DFT results

| formula | case | functional | remark | segregation energy from the fifth atomic layer to the top atomic layer (negative if favourable) [eV] | segregation energy from the fifth atomic layer to the second atomic layer (negative if favourable) [eV] | segregation energy E$_{seg}$ in the third atomic layer relative to the fifth (negative if favourable) [eV] | segregation energy from the fifth atomic layer to the fourth atomic layer (negative if favourable) [eV] | segregation energy from the fifth atomic layer to the top atomic layer, with that site's H gone to the gas as ½ H2 (negative if favourable) [eV] |
|---|---|---|---|---|---|---|---|---|
| H-covered 4H-SiC(11-20) | neutral B atom on C's site, 1.07 nm² cell | r²SCAN+rVV10 | this method missed its lab check | -0.26 | -0.05 | -0.01 | -0.02 | 0.27 |